Compound; Symmetry; System; Method; Remark; Result
ZrGeSiO6; P2; at 5 GPa; GGA-PBE; -; average electron effective mass 0.70 m₀
Cs4BiNbCl12; R-3m; -; GGA-PBE; -; E_f -1.62 eV atom⁻¹
WTiCN; R3m; -; PET-OMat-S (machine-learned potential); -; E_f -0.70 eV atom⁻¹
Mn3Fe8Co; R32; -; GGA-PBEsol; -; E_f -0.03 eV atom⁻¹
FeCoPdCu; Pmmm; -; PET-OMat-S (machine-learned potential); -; bulk modulus 161 GPa
NaLaBiI; P4/mmm; -; r2SCANh; -; theoretical Eg 0.49 eV
ordered Si0.5Sn0.5; Fmmm; -1.2% biaxial strain in the (010) plane; GGA-PBEsol; -; "lattice constant a 4.082 Å; b-axis lattice constant 10.05 Å; lattice parameter c 10.86 Å; crystal density 4.375 g/cm³; average nearest-neighbor distance 2.501 Å; min. Sn–1NN distance 2.606 Å"
LiCuAsCl; Pmmn; -; r2SCAN+SOC; -; near-Fermi-level density of states (DOS, window half-width ≈ 0.2 eV) 0.210 states/eV per atom
Al3Ni; Pm-3m; -; EAM (force field); -; atomic volume 15.4 Å³/atom
Zr2PbO3; P-6m2; -; PW91; -; theoretical Eg 0.00 eV
ordered Mg0.5Zn0.5O; P3m1; P3m1 order with 17% unlike pairs; GGA-PBEsol; -; total energy with respect to the P3m1 configuration with 33% unlike-atom pairs 2.130 meV/atom
Ag5BiS4; Cmc21; -; HSEsol; -; theoretical Eg 1.05 eV
Ti3ZrNb2N6; P3m1; -; PET-OMat-S (machine-learned potential); -; E_f -1.48 eV atom⁻¹
Co2Te2O9; Fdd2; -; PBE+U; -; magnetic moment 0.21 Bohr magnetons per atom
perovskite-type RbNbO3; Amm2; +2.4% uniaxial strain along [001]; AM05; -; theoretical Eg 2.37 eV
In2AlPAs2; Cm; -; MS2; -; hole effective mass mh* harmonically averaged over directions 0.155 m₀
RuWC2; P3m1; -; r²SCAN; -; mean magnitude of the group velocity on the Fermi surface 3.288 10⁵ m/s
YCd4PO4; P4/mmm; +2.4% biaxial strain in the (001) plane; GGA-PBE; doubtful: the k-mesh, or the interpolation on it, may be too coarse; density of states at the Fermi level 0.012 states/eV per atom
GaAlO3; R3; -; MACE-MPA-0+D3(BJ) (machine-learned potential); -; total energy with respect to the R32 configuration with 71% unlike-atom pairs -2.414 meV/atom
Zn6S3Te2Se; P31m; -; GGA-PBE; -; theoretical Eg 0.67 eV
ordered In0.75Ga0.25S; P3m1; -; DFT-LDA; doubtful: it includes the strain energy of another functional's geometry; E_f -0.64 eV atom⁻¹
ordered In0.75Ga0.25P; Cm; +1% uniaxial strain along [001]; GGA-PBEsol; -; atomic volume 24.1 Å³/atom
In2GaAlS5O; Cm; -; SevenNet-l3i5 (machine-learned potential); -; atomic volume 20.0 Å³/atom
InSc2N3; I4/mmm; on the lattice of YSc2N3; r²SCAN; -; "c33 261.5 GPa; c44 137.9 GPa; Hill-averaged Poisson ratio 0.210; vL (polycrystal) 7.461 km s⁻¹; transverse acoustic velocity vT in polycrystalline form 4.521 km s⁻¹; elastic Debye temperature θD 638.6 K"
BaAlSi; P-6m2; -0.5% biaxial strain in the (0001) plane; GGA-PBEsol; -; "near-Fermi-level density of states (DOS, window half-width ≈ 0.2 eV) 0.570 states/eV per atom; mean magnitude of the group velocity on the Fermi surface 4.266 10⁵ m/s; total energy per atom referenced to zero strain 0.661 meV/atom; mean in-plane stress σ∥ (positive = tensile) -0.730 GPa"
PtO2; -; two-dimensional (2D) nanosheet; PW91; -; frequency of the lowest Γ-point optical mode (negative values denote imaginary frequencies) 492.2 cm-1
Cu6SbAsSe8; Amm2; +0.75% biaxial strain in the (001) plane; DFT-LDA; -; near-Fermi-level density of states (DOS, window half-width ≈ 0.4 eV) 0.393 states/eV per atom
Li2AgAl; F-43m; -; DFT-LDA; -; "near-Fermi-level density of states (DOS, window half-width ≈ 0.2 eV) 0.314 states/eV per atom; mean magnitude of the group velocity on the Fermi surface 10.06 10⁵ m/s; Drude plasma energy ħω_p averaged over directions 7.743 eV; ⟨ρλ⟩ (orientational average) 8.594 10⁻¹⁶ Ω m²"
PbSiCSn; Pmm2; on the lattice of GeSiCSn; GGA-PBE; doubtful; "near-Fermi-level density of states (DOS, window half-width ≈ 0.2 eV) 0.269 states/eV per atom; mean magnitude of the group velocity on the Fermi surface 8.273 10⁵ m/s"
TiTaMo; Imma; -; GGA-PBEsol; -; "lattice constant a 5.074 Å; b-axis lattice constant 5.320 Å; lattice parameter c 7.316 Å; crystal density 10.92 g/cm³; average nearest-neighbor distance 2.713 Å; min. Ti–1NN distance 2.593 Å"
SbNi2GaO6; R3; -; r²SCAN; -; magnetic moment 0.00 Bohr magnetons per atom
ScInN2; P4/mmm; -; DFT-LDA; -; "G_VRH 127.6 GPa; VRH Young's modulus 318.0 GPa; c11 405.2 GPa; c12 96.14 GPa; c13 135.2 GPa"